First-principles data

formula & symmetry & functional & bulk modulus [GPa] \\
\hline
AuInS2 & P42/m & DFT-r2SCAN & 10 \\
K5AgO2Po & P4/mmm & DFT-HSE06 & 22 \\
Zr3Ni2Cu & P4/mmm & SevenNet-0 (machine-learned potential) & 116 \\
SrLiAs (strontium lithium arsenide) & P6$_{3}$/mmc & vdW-DF-C09 & 44 \\
Sc$_{2}$Ir$_{2}$Zn intermetallic & Immm & PET-OMat-S (machine-learned potential) & 138 \\
CoRuAs$_{2}$ (cobalt ruthenium arsenide) & P2$_{1}$/m & PET-OMat-S (machine-learned potential) & 159 \\
Sr$_{3}$Ag$_{2}$Zn$_{2}$Sb$_{4}$ (strontium silver zinc antimonide) & P-3m1 & SOGGA & 49 \\
Hf$_{2}$AlN (hafnium aluminum nitride) & R3m & PET-OMAD-S (machine-learned potential) & 148 \\
MgZnSe$_{2}$ (magnesium zinc selenide) & R3m & DFT-PBEsol & 55 \\
TaW$_{2}$Ti$_{4}$Cu$_{2}$ intermetallic & C2/m & DFT-PBEsol & 163 \\
Nb$_{2}$V$_{3}$Mo$_{2}$ intermetallic & R-3m & DFT-PBEsol & 213 \\
MoPt$_{7}$ intermetallic & P-6m2 & HISS & 295 \\